First-principles data

HfFeAs (#189); MS1 (remark: not the ground state); D(E) averaged from about 0.2 eV below to about 0.2 eV above E$_F$: 0.361 states/eV per atom; spin polarisation in the vicinity of the Fermi level: 24.11 %; maximum local spin moment: 1.472 Bohr magnetons
C6H4N2O4 (P21/c); HSE06+D3; electron effective mass m*: 2.67 mₑ
CO$_2$-III, +2.4% axial strain in the [100] direction; HSE06+D3; calculated direct band gap: 8.720 eV; harmonic average of the effective mass of holes over crystal directions: 3.184 mₑ
C$_2$N$_4$O$_4$Se$_3$ (#15), with the lattice vectors of C$_2$N$_4$O$_4$S$_3$; r2SCAN+D3(BJ)-ATM; electron effective mass m*: 1.92 mₑ
Co$_3$PtCu$_3$ (#44); PET-OMat-S (machine-learned potential); formation energy per atom: 0.1 eV atom⁻¹
PbCd4Se5 (Imm2); PET-MAD-S 1.6+D3(BJ) (machine-learned potential); V/N: 30 Å³ per atom
Ca$_2$Cu$_3$Ga (#166); GGA-PBEsol; V/N: 17 Å³ per atom
Ca$_2$AlCrF$_{10}$ (#2), external pressure of 6 GPa; N12; magnetic moment: 0.2 μ_B/atom